Simulation summary

When a 2D sheet of HfZrSn2Se8 (+2.4% in-plane uniaxial strain perpendicular to the shortest lattice vector) is calculated with MACE-MPA-0 (machine-learned potential), the lowest q = 0 optical phonon frequency ν_opt (minus sign if imaginary) is 32.43 cm-1.
When tetragonal InGaPAs [P-4m2, No. 115] (-2.4% isotropic strain within the (110) plane) is calculated with GFN1-xTB (tight binding), the lowest q = 0 optical phonon frequency ν_opt (minus sign if imaginary) is 31.70 cm-1.